DFT results

HSE06@PBE run on InAlO3 (space group R3c), +1.5% uniaxial strain along [1-100], other dimensions held finished: calculated E_g = 3.93 eV
WC run on In2GaAlN4 (space group Cm), -1% biaxial strain in the (001) plane finished: calculated E_g = 0.71 eV